Crystal  Case  Functional  Remark  Isotropic ¹⁹⁹Hg hyperfine coupling a [MHz]  Axial ¹⁹⁹Hg hyperfine coupling b (A∥ = a + 2b) [MHz]
α-alumina  mercury replacing aluminum (Hg_Al), charge +1, spin 1, about C3 symmetry, nucleus: Hg with 6 O at 2.06 to 2.17 Å, part of the defect and with the most spin  DD-PBE0 on HSE06 geometries  the isotropic part lacks core polarization  -1755  -11.8